Calculated properties

Sn in place of Ga with additional F near the interface of amorphous SiO2 atop amorphous InGaZnO4 in model 2, in the amorphous InGaZnO4, 2.5 Å away from interface 1 | DFT-r2SCAN (remark: one site in one model; includes a wider rearrangement of the stack; not checked against measurements) | binding energy (positive if bound) relative to interstitial F 7.0 Å into the amorphous InGaZnO4 (Fermi level at the VBM of amorphous InGaZnO4) 0.17 eV